Computed values

## the gas-phase dissociation Si(NMe2)(OEt) → Si(NMe2) + OEt
B2GP-PLYP-D3(BJ)//ωB97X-D3(BJ) results
remark: not checked against measurements; a structure keeps a stray imaginary mode
energy required to break the bond at T = 0 K: 4.56 eV

## bond scission in a free AlH(OH) molecule to form AlH and OH
r2SCAN-D4//ωB97X-D3(BJ) results
remark: not checked against measurements
energy required to break the bond at T = 0 K: 4.25 eV

## gas-phase dissociation InMe2(SiMe3) → InMe(SiMe3) + CH3
r2SCAN-D4//ωB97X-D3(BJ) results
remark: not checked against measurements
energy required to break the bond at T = 0 K: 2.38 eV

## gas-phase dissociation PH(tBu) → P(tBu) + H
r2SCAN-D4//ωB97X-D3(BJ) results
remark: not checked against measurements
energy required to break the bond at T = 0 K: 3.19 eV

## the gas-phase dissociation GaH(NMe3) → GaH + NMe3
r2SCAN-D4//ωB97X-D3(BJ) results
remark: not checked against measurements
energy required to break the bond at T = 0 K: 0.67 eV

## gas-phase bond fission of C6F12O yielding CF3CFC(O)CF(CF3)2 + F, parent molecule: perfluoro(2-methyl-3-pentanone)
r2SCAN-D4//ωB97X-D3(BJ) results
remark: not checked against measurements
energy required to break the bond at T = 0 K: 4.32 eV

## the gas-phase dissociation SO(OH)2 → S(OH)2 + O, parent molecule: sulfurous acid
CCSD(T)//ωB97X-D3(BJ) results
remark: not checked against measurements
energy required to break the bond at T = 0 K: 4.89 eV

## gas-phase bond fission of InF2Br yielding InFBr + F
B2GP-PLYP-D3(BJ)//ωB97X-D3(BJ) results
remark: not checked against measurements
energy required to break the bond at T = 0 K: 4.35 eV

## bond scission in a free Co(CO)(NO)(N2) molecule to form Co(NO)(N2) and CO
B2GP-PLYP-D3(BJ)//ωB97X-D3(BJ) results
remark: not checked against measurements
energy required to break the bond at T = 0 K: 1.49 eV

## the gas-phase dissociation Ni(EtCp)H → Ni(EtCp) + H
PBE0-D3(BJ)//ωB97X-D3(BJ) results
remark: not checked against measurements
energy required to break the bond at T = 0 K: 2.88 eV

## the gas-phase dissociation HSCH2CH2SH → CH2CH2SH + SH, parent molecule: 1,2-ethanedithiol
ωB97M-V//ωB97X-D3(BJ) results
remark: not checked against measurements
energy required to break the bond at T = 0 K: 3.14 eV

## the gas-phase dissociation IrCl3(OH) → IrCl3 + OH
ωB97M-V//ωB97X-D3(BJ) results
remark: not checked against measurements
energy required to break the bond at T = 0 K: 2.38 eV

## gas-phase bond fission of BF(NH2) yielding B(NH2) + F
B2GP-PLYP-D3(BJ)//ωB97X-D3(BJ) results
remark: not checked against measurements
energy required to break the bond at T = 0 K: 5.64 eV

## gas-phase bond fission of MoO2S yielding MoO2 + S
ωB97M-V//ωB97X-D3(BJ) results
remark: not checked against measurements
energy required to break the bond at T = 0 K: 4.01 eV

## the gas-phase dissociation AgCl(PH3) → Ag(PH3) + Cl
PBE0-D3(BJ)//ωB97X-D3(BJ) results
remark: not checked against measurements
energy required to break the bond at T = 0 K: 4.26 eV

## gas-phase dissociation Rh(thd) → Rh + thd, thd: 2,2,6,6-tetramethyl-3,5-heptanedionato
B2GP-PLYP-D3(BJ)//ωB97X-D3(BJ) results
remark: not checked against measurements; a ground state's spin is unsure; an atom's spin-orbit lowering may be too small
energy required to break the bond at T = 0 K: 3.41 eV

## the gas-phase dissociation VO(OiPr)3 → VO(OiPr)2 + OiPr
ωB97M-V//ωB97X-D3(BJ) results
remark: not checked against measurements
energy required to break the bond at T = 0 K: 3.55 eV

## gas-phase dissociation Te(NMe2)(OH) → Te(OH) + NMe2
ωB97M-V//ωB97X-D3(BJ) results
remark: not checked against measurements
energy required to break the bond at T = 0 K: 1.94 eV

## gas-phase dissociation CF3C≡CF → CF3CC + F, parent molecule: tetrafluoropropyne
PBE0-D3(BJ)//ωB97X-D3(BJ) results
remark: not checked against measurements
energy required to break the bond at T = 0 K: 5.73 eV

## gas-phase dissociation ZrEt → Zr + C2H5
B2GP-PLYP-D3(BJ)//ωB97X-D3(BJ) results
remark: not checked against measurements; a ground state's spin is unsure; an atom's spin-orbit lowering may be too small
energy required to break the bond at T = 0 K: 2.30 eV

## the gas-phase dissociation CrO(OH) → CrO + OH
CCSD(T)//ωB97X-D3(BJ) results
remark: not checked against measurements; some of this molecule's thresholds have a large triples correction
energy required to break the bond at T = 0 K: 4.83 eV

## Ni–S bond in gas-phase NiS
B2GP-PLYP-D3(BJ)//ωB97X-D3(BJ) results
remark: not checked against measurements
energy required to break the bond at T = 0 K: 3.12 eV

## gas-phase bond fission of HOCl yielding OH + Cl
PBE0-D3(BJ)//ωB97X-D3(BJ) results
remark: not checked against measurements
energy required to break the bond at T = 0 K: 2.31 eV

## the gas-phase dissociation SbH2(tBu) → SbH(tBu) + H
B2GP-PLYP-D3(BJ)//ωB97X-D3(BJ) results
remark: not checked against measurements
energy required to break the bond at T = 0 K: 2.73 eV

## the gas-phase dissociation NiCpH → NiH + Cp
ωB97M-V//ωB97X-D3(BJ) results
remark: not checked against measurements; unsure, as CCSD(T) disagrees
energy required to break the bond at T = 0 K: 2.71 eV

## the gas-phase dissociation MoI → Mo + I
r2SCAN-D4//ωB97X-D3(BJ) results
remark: not checked against measurements; includes a large, rough spin-orbit shift
energy required to break the bond at T = 0 K: 2.54 eV

## Al–I bond in gas-phase AlI
CCSD(T)//ωB97X-D3(BJ) results
remark: not checked against measurements
energy required to break the bond at T = 0 K: 3.62 eV

## the gas-phase dissociation SnMe2Et → SnMeEt + CH3
CCSD(T)//ωB97X-D3(BJ) results
remark: not checked against measurements
energy required to break the bond at T = 0 K: 1.65 eV

## the gas-phase dissociation ZrCp(OH)3 → ZrCp(OH)2 + OH
r2SCAN-D4//ωB97X-D3(BJ) results
remark: not checked against measurements
energy required to break the bond at T = 0 K: 4.95 eV

## the gas-phase dissociation SiCl3(NH2) → SiCl2(NH2) + Cl
ωB97M-V//ωB97X-D3(BJ) results
remark: not checked against measurements
energy required to break the bond at T = 0 K: 4.83 eV

## the gas-phase dissociation LaMe2(OH) → LaMe(OH) + CH3
PBE0-D3(BJ)//ωB97X-D3(BJ) results
remark: not checked against measurements
energy required to break the bond at T = 0 K: 2.52 eV

## gas-phase bond fission of CH3Br yielding CH3 + Br
CCSD(T)//ωB97X-D3(BJ) results
remark: not checked against measurements
energy required to break the bond at T = 0 K: 2.90 eV